* initially unpassivated molybdenum (110) surface with chlorine adsorbed to an areal density of 4.8 atoms/nm², 0.84 nm² surface cell: r2SCAN+rVV10 (remark: from a provisional projection) mean Cl-Mo ICOHP for added Cl bonded to 3 Mo -2.03 eV, mean ICOBI per Cl–Mo bond, added Cl with 3 Mo neighbors 0.29